First-principles data

A Zn-site vacancy neighboring an Al substitutional on Zn in zinc telluride (ZnTe) (charge -1, Cs symmetry) was studied in PBEsol at r2SCAN's lattice, where its mean Al–Te distance over 4 neighbors of the defect Al atom in a 64-site cell with one k-point equals 2.660 angstrom.